* 0.25 ML O(hcp)/Ru(0001)-(2×2), Si atom (in SiH; bonded to H, and to O and 2 Ru of the surface) of reacted SiH3 (split into SiH2 (on O and Ru) and H (on Ru)), coverage 0.99 per nm²: PBEsol ΔSCF on r2SCAN+rVV10 geometries (remark: its lab check passed, but had no case like this; other products may be lower) Si 2p3/2 binding energy (referenced to the Fermi level, calibrated to one measured line) 99.77 eV
* aqueous conversion of [Al(C3H7NO2)(OH)(H2O)4]²⁺ (octahedral, singlet, ligand bound by 1 carboxyl O, protonated at amine N) to [Al(C3H6NO2)(H2O)4]²⁺ (octahedral, singlet, ligand bound by 1 amine N and 1 carboxyl O), balanced by liquid water; ligand, in any protonation state: L-alaninate: ωB97M-V/SMD//B3LYP-D4 with 12 explicit outer waters and a learned potential's vibrations (remark: not checked against measurements; unsure by about 10 kJ/mol) standard-state Gibbs free energy change (25 °C) 6.0 kJ/mol
* bare Cu(111), reaction [CHO2]* + HfCl4 → Cl* + [CHO2]HfCl3* at a full inhibitor layer of HCOOH (bound by HCOOH → CHO2* + ½ H2; 6.7 per nm²), 1.48 nm² cell, gas at 10 Pa: transition-state theory on rev-vdW-DF2//r2SCAN+rVV10 (remark: not checked against measurements; the product can fall back, so it assumes a further step that takes 1 s; with estimated vibrations) lg(r_net / s⁻¹) per site, competing pathways excluded, T = 150 °C 4.1, lg(r_net / s⁻¹) per site, competing pathways excluded, T = 250 °C 3.8, lg(r_net / s⁻¹) per site, competing pathways excluded, T = 350 °C 2.0
* Si vacancy with added H near the interface of SiO2 on the polar faces of 4H-SiC, 3.2 Å into the 4H-SiC from interface 1, the Si face, (0001), of 4H-SiC against SiO2: HSE06 hybrid DFT (remark: one site in one model) net spin polarization N↑ − N↓ in charge state -3 0.00 μ_B, nearest-neighbour distance of the H atom (H–C), q = -3 1.103 Å, intrinsic atomic orbital charge, H atom, q = -3 0.25 e
* gaseous ZnEt(iPr), name: ethyl(isopropyl)zinc: ωB97M-V//ωB97X-D3(BJ) (remark: not checked against measurements; more diffuse functions might bind the anion more; the ion is at best metastable) adiabatic electron affinity (EA_a) -0.44 eV, VDE of the anion 0.10 eV
* gas-phase Ir(O)H2 fragmenting into IrH2 and atomic oxygen: ωB97M-V//ωB97X-D3(BJ) (remark: not checked against measurements) bond dissociation energy (BDE) at 0 K 4.42 eV
* Al1 Cu1 (space group C2/m), off-center Cl on the Al site, the 2d Al site, cell with β = 125°: DFT (PBEsol) (remark: not checked against measurements) formation energy relative to the most stable Cl site in the extreme Cu-rich limit, where a native defect has zero formation energy 0.37 eV, formation energy relative to the most stable Cl site in the extreme Al-rich limit, where a native defect has zero formation energy 1.13 eV, relative formation energy of Cl (most stable site = 0) at chemical potentials midway between the two limits 0.66 eV
* gas-phase reaction ZrHCl3 → ZrCl3 + H: a collision-limit estimate on CCSD(T)//PBE0-D3(BJ) (remark: not checked against measurements) log10 of an upper bound on the high-pressure rate constant in s⁻¹ at 200 °C -15.6, log10 of an upper bound on the high-pressure rate constant in s⁻¹ at 300 °C -10.1, log10 of an upper bound on the high-pressure rate constant in s⁻¹ at 400 °C -6.2